formula & system & theory & remark & G(TS2) − G(separated reactants) for H transfer at 25 °C [kJ mol⁻¹] & Gibbs free energy change from the isolated reactants to transition state 3 (silicon–oxygen bond scission) at 25 °C [kJ mol⁻¹] \\
\hline
Si-O bond cleavage in Si(C(CH3)3)(OH)2-OSiH3 by HF in aqueous solution (low-k film or silane monolayer cluster model) & 1 M etchant, 3 more waters treated explicitly, associative channel & r2SCAN-D4/SMD//B3LYP-D4 & this method missed its lab check; in ωB97M-V/SMD it lies below a neighboring minimum, so is no barrier from that side & 57.3 & 57.9 \\